Task: estimate the DFT-r2SCAN result for a neutral Si-on-Sn antisite defect in ordered Si0.5Ge0.25Sn0.25 in P3m1 (36-atom cell, chemical potentials of the pure elements) (remark: doubtful: it includes the strain energy of another functional's geometry).
Answer: defect formation energy -0.39 eV

Task: estimate the SevenNet-l3i5 (machine-learned potential) result for a neutral F interstitial in AlInO3 in P6_3/mmc (30-atom cell, chemical potentials of the pure elements).
Answer: defect formation energy -0.86 eV

Q: What does PET-OMat-S+D3(BJ) (machine-learned potential) give for a neutral missing Se atom (site 3 of 3) in SSe5 in C2 (Se-rich environment, 36 atoms per supercell)?
A: The defect formation energy is 1.13 eV.

Task: estimate the DFT (LDA) result for a neutral Pb vacancy in PbTiO3 in P4mm (30-atom cell, from the pure elements).
Answer: defect formation energy 4.35 eV